When the titanium gallium oxide TiGa3O6 in #146 is calculated with rVV10, the calculated electronic band gap is 0.0 eV.